Computed values

Compound & Space group & System & Theory & Remark & Result \\
\hline
cinnabar CdTe & - & +2.4% biaxial strain in (10$\bar{1}$0), no Poisson relaxation & Stillinger-Weber (force field) & - & strain energy 6.880 meV per atom; mean in-plane stress (negative in compression) 1.413 GPa \\
YScSeS & Cm & - & PBEsol & - & cell volume per atom 20.2 A^3/atom \\
CsLaPbF$_{6}$ & P3 & - & HSE06 & - & calculated electronic band gap 6.66 eV \\
BeCdZn$_{2}$S$_{4}$ & R3m & (0001)-plane biaxial strain: +3% & TPSS & - & calculated electronic band gap 2.00 eV \\
Sc2Ta3TiFe6 & I4mm & - & PBEsol & - & mixing energy relative to ScTi$_{2}$Fe$_{3}$ and ScTa$_{2}$Fe$_{3}$ in the P4/mmm structure -14.28 meV per atom; Poisson's ratio from the Hill-averaged bulk and shear moduli 0.307; speed of sound (longitudinal, polycrystalline) 5.441 km s⁻¹; transverse wave speed c$_{T}$ in a polycrystalline solid 2.871 km s⁻¹; θ$_{D}$ from the mean sound velocity 398.5 K \\
Zr$_{2}$PSe$_{2}$ & C2/m & - & HSE03+SOC & - & calculated electronic band gap 0.00 eV \\
Ag$_{2}$CdSiTe$_{4}$ & I$\bar{4}$2m & - & revTPSS & - & calculated E$_{g}$ (direct) 0.428 eV \\
Ti3SnC & Pm-3m & - & GAM & - & formation energy per atom -0.36 eV atom⁻¹ \\
Sc$_{3}$GaAl$_{3}$Ge$_{2}$ & P$\bar{6}$2m & - & r²SCAN & - & formation energy per atom -0.62 eV atom⁻¹ \\
BaPd2Sb & R-3m & - & WC & - & DOS near E$_{F}$ (about ±0.2 eV) 0.526 states/eV per atom; average Fermi velocity 5.137 10⁵ m/s \\
Sc$_{2}$S$_{3}$ & R$\bar{3}$c & - & PBEsol & - & lowest Γ-point phonon frequency excluding acoustic modes (imaginary reported as negative) 106.3 cm⁻¹; average ε$_{∞}$ 8.778; mean long-wavelength refractive index 2.963; n$_{e}$ − n$_{o}$ 0.035 \\
AuAgCl$_{6}$ & R$\bar{3}$ & (0001)-plane biaxial strain: -0.5% & r²SCAN & - & strain energy 0.083 meV per atom; mean in-plane stress (negative in compression) -0.109 GPa \\
Zr$_{4}$NiCu & I422 & - & r²SCAN & - & lowest Γ-point phonon frequency excluding acoustic modes (imaginary reported as negative) 109.3 cm⁻¹ \\
HfZrPtS$_{6}$ & Cm & - & GW (G0W0@HSE06) & - & calculated E$_{g}$ (direct) 2.192 eV \\
AgSeF$_{6}$ & Fm$\bar{3}$m & - & rSCAN & doubtful: it includes the strain energy of another functional's geometry & formation energy per atom -1.56 eV atom⁻¹ \\
Mg$_{3}$Hf$_{2}$Zr$_{4}$In$_{3}$ & P$\bar{1}$ & - & PET-OMAD-S (machine-learned potential) & - & transverse wave speed c$_{T}$ in a polycrystalline solid 2.155 km s⁻¹; θ$_{D}$ from the mean sound velocity 260.5 K \\